Crystal	Space group	Case	experimental value	Method	Calculated smallest direct gap [eV]
silver aluminium sulfide	P-4m2	-	AgAlS2 (chalcopyrite, I-42d): band gap = 3.13 eV	CAM-B3LYP	5.634
InAl2PAs2	Imm2	at 2 GPa	-	hybrid DFT (HSE06)	2.532